{"formula": "W2MoS6", "sg": "P3m1", "xc": "HSE06 + spin-orbit coupling", "intrinsic carrier concentration ni at T = 600 K [per cm³]": 1.4e+14}
{"formula": "WMoSe4", "sg": "P-3m1, No. 164", "xc": "HSE06 + spin-orbit coupling", "intrinsic carrier concentration ni at T = 600 K [per cm³]": 4.9e+14}
{"formula": "La2Cu2O2TeSe", "sg": "P4mm", "xc": "HSE06 + spin-orbit coupling", "intrinsic carrier concentration ni at T = 900 K [per cm³]": 9.2e+13}
{"formula": "Ba4MgSi2N6", "sg": "Fddd, No. 70", "xc": "r²SCAN + spin-orbit coupling", "intrinsic carrier concentration ni at T = 900 K [per cm³]": 2.6e+15}
{"formula": "Na2CuP", "sg": "Cmcm, No. 63", "xc": "HSE06 + spin-orbit coupling", "intrinsic carrier concentration ni at T = 600 K [per cm³]": 1.1e+14}
{"formula": "GaS", "sg": "P-6m2", "xc": "r²SCAN + spin-orbit coupling", "intrinsic carrier concentration ni at T = 900 K [per cm³]": 9.5e+14}
{"formula": "La3Ta2N5Se2", "sg": "I4/mmm", "xc": "HSE06 + spin-orbit coupling", "intrinsic carrier concentration ni at T = 300 K [per cm³]": 1.1e+13}
{"formula": "Si", "sg": "Ia-3", "xc": "HSE06 + spin-orbit coupling", "intrinsic carrier concentration ni at T = 300 K [per cm³]": 1.4e+19, "intrinsic carrier concentration ni at T = 600 K [per cm³]": 2.9e+19, "intrinsic carrier concentration ni at T = 900 K [per cm³]": 5e+19}
{"formula": "Sb2S3", "sg": "P-1, No. 2", "xc": "r²SCAN + spin-orbit coupling", "intrinsic carrier concentration ni at T = 900 K [per cm³]": 1e+15}
{"formula": "β-Ca3N2", "xc": "HSE06 + spin-orbit coupling", "intrinsic carrier concentration ni at T = 900 K [per cm³]": 4.3e+15}
{"formula": "SrYAgTe2Se", "sg": "Cmcm, No. 63", "xc": "HSE06 + spin-orbit coupling", "intrinsic carrier concentration ni at T = 600 K [per cm³]": 5.7e+13}
{"formula": "CaP2", "sg": "P21/c, No. 14", "xc": "r²SCAN + spin-orbit coupling", "remark": "The undoped crystal's own electrons and holes change the coefficient by 10 μV/K or more up to 10¹⁸ per cm³ at 900 K, and the second set's often at heavier doping and lower temperature too. Those values hang on the gap, and on giving electrons and holes the same relaxation time. r2SCAN usually makes a gap too narrow. HSE06 gives these bands a gap of 1.52 eV", "intrinsic carrier concentration ni at T = 600 K [per cm³]": 3e+15, "intrinsic carrier concentration ni at T = 900 K [per cm³]": 2.2e+17}
{"formula": "BaCaMgP2", "sg": "Cmc21", "xc": "HSE06 + spin-orbit coupling", "intrinsic carrier concentration ni at T = 600 K [per cm³]": 5.6e+13}
{"formula": "orthorhombic antiperovskite Ca3GeO", "sg": "Pnma, No. 62", "xc": "r²SCAN + spin-orbit coupling", "remark": "The undoped crystal's own electrons and holes change the coefficient by 10 μV/K or more up to 10¹⁸ per cm³ at 600 K and up to 10¹⁹ at 900 K, and the second set's often at heavier doping and lower temperature too. Those values hang on the gap, and on giving electrons and holes the same relaxation time. r2SCAN usually makes a gap too narrow. HSE06 gives these bands a gap of 0.65 eV", "intrinsic carrier concentration ni at T = 900 K [per cm³]": 3.2e+18}
{"formula": "K2CuVS4", "sg": "Fddd", "xc": "r²SCAN + spin-orbit coupling", "remark": "The undoped crystal's own electrons and holes change the coefficient by 10 μV/K or more up to 10¹⁸ per cm³ at 900 K, and the second set's often at heavier doping and lower temperature too. Those values hang on the gap, and on giving electrons and holes the same relaxation time. r2SCAN usually makes a gap too narrow. HSE06 gives these bands a gap of 2.29 eV", "intrinsic carrier concentration ni at T = 600 K [per cm³]": 6.6e+14}
{"formula": "Ca3Cu2Zn2P4", "sg": "P-3m1", "xc": "HSE06 + spin-orbit coupling", "intrinsic carrier concentration ni at T = 300 K [per cm³]": 8.8e+13}